Simulation summary

Formula & Space group & System & Method & Remark & Result \\
\hline
amorphous In-Ga-Zn oxide (In:Ga:Zn = 1:2:1) & - & O atom (bonded to 2 In and 1 Ga; 2.42 Å from the defect) at an O vacancy holding one H (charge +1; as H on metal; the missing O was bonded to 1 In and 2 Ga; nearest metals Ga at 1.9 Å, In at 2.0 Å, Ga at 2.9 Å, In at 3.1 Å and Zn at 3.3 Å) & LAK on r2SCAN geometries & such values missed their lab check; a learned potential made the glass; includes a lasting rearrangement of the glass & NQCC C_Q for ¹⁷O -3.87 MHz \\
amorphous Si2N2O & - & one Kr atom, at one cell's lowest site, centred 2.52 Å from the nearest atom of the undisturbed glass, closest contact Kr to O 2.74 Å & rev-vdW-DF2 on r2SCAN+rVV10 geometries & not checked against measurements; a learned potential made the glass & solution energy (relative to the free gas, negative if bound) 1.05 eV \\
one W atom on free-standing monolayer h-BN with a single B vacancy & - & where it lands, in a periodic sheet of 71 atoms & HSE06+rVV10 on r2SCAN+rVV10 geometries & - & top filled electronic level, measured from the vacuum level on the side where the atom sits -4.63 eV; lowest unoccupied level relative to vacuum on the atom side -1.77 eV \\
4H-SiC & P6$_{3}$mc, hexagonal & Gd$_{Si}$, polytype 4H, cubic (k) Si site, charge state -1, N$_{def}$ = 1E20 cm^-3, direction-averaged, carrier scattering of phonons omitted & r2SCAN + T-matrix and Boltzmann transport & this method missed its lab check on dopants that give free carriers; the defect's scattering is probably a little low & κ$_{ph}$ at 300 K for a 20 nm phonon-boundary scattering length 25.3 W/(m K); κ$_{ph}$ at 300 K for a 100 nm phonon-boundary scattering length 53.2 W/(m K); κ$_{ph}$ at 300 K for a 1000 nm phonon-boundary scattering length 80.4 W/(m K) \\
bare (110) face of RuAl & - & surface Ru atom (bonded to 6 Al and 4 Ru, and to Al of the adsorbate; level with the adsorbate-free surface's top heavy atom) beside reacted AlMe2Cl (split into C2H6Al (on Ru) and Cl (on Al and Ru)), adsorbate coverage of 1.00 per nm² & r2SCAN ΔSCF on r2SCAN+rVV10 geometries & its lab check passed, but had no case like this; its calibration, in a metal, may not carry over; other products may be lower & Ru 3d5/2 core-level binding energy (CLBE, Fermi-level reference, aligned to one measured peak) 278.64 eV \\
diamond-cubic Ge & Fd-3m, cubic & As$_{Ge}$, charge state +1 & GGA-PBEsol & the host's gap nearly or wholly closes in this functional & spring constant along the As–Ge axis for each of the 4 nearest Ge atoms 5.2 eV/Å² \\
orthorhombic PdSn$_{4}$ & Ccce, orthorhombic & geometry optimized at the r²SCAN level, axis convention c < a < b & HSE & - & a-axis ρ₀λ figure of merit in the constant-mean-free-path approximation 18.3 ×10⁻¹⁶ Ω m²; ρ₀λ product along b (constant mean free path approximation) 21.0 ×10⁻¹⁶ Ω m²; ρ₀λ product along c (constant mean free path approximation) 18.4 ×10⁻¹⁶ Ω m²; resistivity-mean free path product ρλ in the constant-λ approximation (from the orientationally averaged conductivity) 19.2 ×10⁻¹⁶ Ω m² \\
neutral Cr atom interacting with a neutral Os atom in vacuum & - & lowest-energy state found, classical scattering from the repulsive branch, as a function of c.m. collision energy & scalar-relativistic CCSD(T) & not checked against measurements; less sure, as one determinant describes the pair poorly & σ$_{m}$ at 100 eV 3.90 Å²; σ$_{m}$ at 300 eV 2.60 Å²; σ$_{m}$ at 1000 eV 1.53 Å²; σ$_{m}$ at 3000 eV 0.843 Å² \\
Mo(110), with half a layer of O in threefold hollows (2×1) & - & C atom (in C4H10Ga; bonded to 2 H, C and Ga; one of 2 alike) of reacted GaEt3 (split into C4H10Ga (on O) and C2H5 (on Mo)), coverage 0.89 per nm² & RPBE ΔSCF on r2SCAN+rVV10 geometries & not checked against measurements; other products may be lower & core-level C 1s binding-energy shift (relative to C bonded to 2 H, C and Ga in gaseous GaEt3, after adding the adsorbate-free surface's work function) -0.47 eV \\
amorphous InGaZnO_x (In/Ga/Zn molar ratio 5/1/6) & - & O atom (bonded to 1 In and 3 Zn; 3.46 Å from the defect) at an O vacancy (charge 0; the missing O was bonded to 2 In and 2 Zn; nearest metals In at 1.4 Å, Zn at 2.2 Å, Zn at 2.6 Å, Zn at 2.6 Å and In at 2.7 Å) & r²SCAN & such values missed their lab check; a learned potential made the glass & NQCC C_Q for ¹⁷O -1.12 MHz; quadrupolar asymmetry 0.69 \\
Gd substituting for Hf at a (011)-oriented head-to-tail 90° domain wall in ferroelectric orthorhombic HfO$_{2}$ (Pca21) & - & b↔c twin, twin operation (a,c,b), charge state -1, defect at (0.5, 0.5, 0) in the nonpolar parent cell, wall area 74 Å² per defect, O atoms remain in their cation tetrahedra during wall motion & r2SCAN on r2SCAN+rVV10 geometries & not checked against measurements; the periodic cell distorts the wall's potential step; the wall slides freely from some places; uncorrected for its images' field, which can attract the wall & ΔE$_{barrier}$ for the DW to pass the defect, overall, easier direction 0.247 eV; maximum cumulative energy rise as the domain wall passes the defect, harder direction 0.280 eV \\
OH-functionalized amorphous SiO$_{2}$ at 4.1 OH/nm² & - & etch step (*O)SiF3 + PF3(g) → *OPF2 + SiF4(g) (PF3 breaking the last Si-O back bond; once the site has reacted with 2 HF), Si center with bond distances of 1.56, 1.57 and 1.57 Å to F and 1.60 Å to O before reaction, 1.60 Å bond cleaved, 1.45 nm² simulation cell & RPBE//r2SCAN+rVV10 & r2SCAN+rVV10 missed its lab check on barriers; a higher saddle may lie on the way; one patch of a glass that a learned potential made; one site of one small amorphous model; the surface is metastable, as it has a lower form & forward barrier from the adsorbed state 1.77 eV; energy of the transition state with respect to the infinitely separated reactants 2.08 eV; reverse activation energy relative to the adsorbed products 1.44 eV; effective activation energy E$_{a}$,eff (largest rise from any state to any subsequent state, desorption included) 2.08 eV \\
InN & P63mc & Zr on In's site at the I1 stacking fault on (0001), charge +1 & HSE06 on r2SCAN geometries & not checked against measurements & dopant segregation energy at the site closest to the fault plane, taken from the side of the polar fault with the lower dopant energy, negative values meaning segregation is favored 0.042 eV; minimum segregation energy over sites near the planar fault, for the side of the polar fault on which the defect has the lower energy, negative if bound to the fault 0.001 eV \\
Cu (111), bare & - & H2O adsorbed on a full inhibitor layer of acetic acid (bound by AcOH → C2H3O2* + ½ H2; 6.7 per nm²), supercell area of 1.48 nm² & transition-state theory on r2SCAN+rVV10 & this method missed its lab check on layers' densities and losses; includes a rearrangement of the surface & common logarithm of k$_{des}$ in s⁻¹ for the molecularly adsorbed species leaving intact at 150 °C 12.4 \\
amorphous SiOₓ with x = 1.5 (modelled as Si44O66) & - & reaction Si-Si + HF → Si-F + H-Si of one molecule with one Si-Si bond, at one 2.37 Å bond picked for a low product, with the attacked Si bonded to 3 O and 1 Si, and the leaving Si to 2 O and 2 Si at angles of 99°, 109° and 117° to the bond, before the molecule comes & r2SCAN+rVV10 & the glass is a bond-switching model & partial charge of the attacked silicon from Bader analysis 2.30 e; Bader charge of the leaving silicon 1.96 e \\
gaseous HfCl3(OAc)⁺ & - & doublet, cation of: (acetato)trichlorohafnium & ωB97X-D3(BJ) & - & zero-point energy 1.500 eV \\
monoclinic ZrO2 & P21/c & S on O's site, on the O site with 3 Zr neighbours at a mean 2.09 Å, net spin 0 μB at charge +6 and 1 μB at charge +5, in a metastable form at charge +5 & HSE & it has rearranged away from the named sites; one charge is never the lowest (negative U); an unsure charge correction; such energies were too low in their lab check & vertical photoionization energy for electron emission from charge state +5 2.18 eV \\
gas-phase reaction ZrCl3(OMe) → ZrHCl3 + HCHO & - & - & transition-state theory on PBE0-D3(BJ) & not checked against measurements; the saddle lies below the separated products & decadic logarithm of k∞ in s⁻¹ at a temperature of 200 °C -15.2; decadic logarithm of k∞ in s⁻¹ at a temperature of 300 °C -10.1; decadic logarithm of k∞ in s⁻¹ at a temperature of 400 °C -6.5 \\
low-density a-InGaZnO$_{4}$ model with ρ = 4.75 g·cm⁻³ & - & O atom (bonded to 1 In, 1 Ga and 1 Zn at 1.86 to 2.05 Å), quenched sample no. 2, free of defects & r2SCAN with semicore states & such values missed their lab check; a learned potential made the glass & NQCC C_Q for ¹⁷O 4.64 MHz \\
CCN adsorbed on NiSi(111) exposing both Ni and Si atoms & - & - & r2SCAN+rVV10//rev-vdW-DF2 & the same calculation in rev-vdW-DF2 missed its lab check & formation energy E$_{f}$ with respect to gaseous CH$_{4}$, NH$_{3}$ and H$_{2}$ 3.62 eV \\
triclinic HfZrO$_{4}$ & P-1, triclinic & S$_{O}$, ordered alloy, host site 2i (neighbors: 1 × Hf, 2 × Zr, 1 × O, ⟨d⟩ = 2.20 Å), μ$_{i}$ = μ$_{i}$(pure element) & rev-vdW-DF2 with HSE06 band edges & not checked against measurements & midgap formation energy 4.89 eV; most stable charge state with the Fermi level at midgap 0.00 e \\
zinc-blende CdS & - & Sb$_{Cd}$, each chemical potential set to the energy per atom of the pure element & rev-vdW-DF2 with HSE06 band edges & not checked against measurements & midgap formation energy 1.44 eV; most stable charge state with the Fermi level at midgap 1 e \\
Pca2_1 ZrO$_{2}$:(Ga,Sc) with 6.25% Ga and 6.25% Sc on the cation sublattice and 3.12% charge-compensating V_O on the O sublattice & - & no applied stress, one quasirandom Zr$_{28}$Ga$_{2}$Sc$_{2}$O$_{62}$ supercell, lowest-energy route found for polarity inversion of 32 f.u., path unconstrained & HSE06 on r2SCAN+rVV10 geometries & not checked against measurements; the polar phase is strongly distorted & energy barrier for polarization reversal 46.0 meV per formula unit \\
amorphous In-Zn oxide (In:Zn = 1:1) & - & In atom (bonded to 5 O and 1 H; to 6 O without the defect; 2.27 Å from the defect) at an O vacancy holding two H (charge 0; as two H on metals; the missing O was bonded to 4 In; nearest metals In at 2.1 Å, In at 2.1 Å, In at 2.3 Å, In at 2.5 Å and In at 3.5 Å) & HSE06 on r2SCAN geometries & such values missed their lab check, which had only other elements; a learned potential made the glass; includes a lasting rearrangement of the glass & quadrupole coupling constant C_Q of ¹¹⁵In 204 MHz \\